DFT results

Yb4Si2O7S3 [I41/amd, tetragonal]
functional: DFT-r2SCAN
formation energy: -2.9 eV per atom

La2Au3In5 [Cmc21, orthorhombic]
functional: DFT-r2SCAN
formation energy: -0.7 eV per atom